First-principles data

We ran PBE on cubic TiNi₄Zn₃ (Im3̄m) and found that its compression modulus is 150 GPa.

When rhombohedral PdCrO₂ (R3̄m) is calculated with r2SCAN+U, the compression modulus is 189 GPa.

When hexagonal Ti₃Cr₃SiP₂ (P6̄2m) is calculated with r2SCAN, the compression modulus is 155 GPa.

We ran r2SCAN+rVV10 on orthorhombic Rb₄RaU₃O₁₂ (Fmm2) (NM calculation) and found that its compression modulus is 68 GPa.

When tetragonal TiFeCoGe (P4/nmm) (NM calculation) is calculated with r2SCAN, the compression modulus is 225 GPa.

We ran r2SCAN on tetragonal Ti₂TaMnOs₄ (I4/mmm) and found that its compression modulus is 270 GPa.

We ran r2SCAN on hexagonal Ta₃B₈ (P6/mmm) and found that its compression modulus is 275 GPa.

We ran r2SCAN on cubic Os₂CrGe (Fm3̄m) and found that its compression modulus is 289 GPa.